crystal, symmetry, case, method, surface energy per unit area [J/m^2]
Cd2ZnSTe2, Imm2, "(010) surface, 6.5 Å thin film", MACE-MPA-0 (machine-learned potential), 0.23
Hf3Ge2, P4/mbm, "(100) surface, 7.1 Å thin film", MACE-MPA-0 (machine-learned potential), 2.00